Calculated properties

Q: What does r²SCAN give for Ti3Au2 (space group I4/mmm, #139)?
A: The magnetic moment per atom is 0.0 Bohr magnetons per atom.

Q: What does r²SCAN+U give for Rb4U3NpO12 (space group Im-3m, #229)?
A: The absolute value of the spin moment μS at the U site (SOC included) is 0.87 μB and the absolute value of the spin moment μS at the Np site (SOC included) is 1.76 μB.

Q: What does r²SCAN give for Ce2Co3Si5 (space group Ibam, #72)?
A: The shortest Co–Si distance is 2.29 Å and the shortest Ce–Si distance is 2.87 Å.

Task: estimate the r²SCAN result for Ca2MnNi3Ge4 (space group P-4m2, #115).
Answer: max. atomic-sphere spin moment ms 3.51 μB

Q: What does r²SCAN give for Sc8BiSb2 (space group C2/m)?
A: The formation enthalpy is -0.6 eV per atom.

Task: estimate the r²SCAN shifted to the HSE06 gap result for bixbyite-type samarium oxide (remark: 4f levels left out).
Answer: refractive index in the long-wavelength limit 1.93, high-frequency relative permittivity 3.73, n at 589 nm 1.97, Abbe's number 39, threshold energy for direct absorption of 1 per micrometer 5.30 eV and computed onset energy in excess of the band gap Eg 0.04 eV

Task: estimate the r²SCAN+U+rVV10 result for TlMnFe2Br8 (space group Cm).
Answer: m*_DOS (electrons) 8.2 m_e, conduction band effective density of states Nc at room temperature 5.9e+20 per cm³, CB1–CB2 separation within the CBM spin channel 0.09 eV, energy separation to the opposite-spin conduction band minimum 2.44 eV, mh* 7.2 m_e and DOS effective mass m*_DOS (holes) 5.0 m_e

Q: What does r²SCAN give for CaPuV2O8 (space group I-4m2, #119)?
A: The absolute value of the spin moment μS at the Pu site (SOC included) is 3.39 μB and the total ms (with SOC) is 3.84 μB per formula unit.